Calculations on ZrTi<sub>2</sub>O (Cc) with r²SCAN yield a density of 5.59 g/cm³, an energy above competing phases of 85 meV/atom, a cohesive energy of 5.95 eV/atom and a states at Fermi level of 0.39 per eV per atom.